DFT results

In4Al2AsPSb4 (C2), at 3 GPa; r²SCAN; lowest Γ-point phonon frequency excluding acoustic modes (imaginary reported as negative): 36.48 cm-1
Ba₃MgO (Pm3̄m), -1% equibiaxial strain in (001); GGA-PBEsol (remark: without LO-TO splitting); ω_max(Γ): 141 cm-1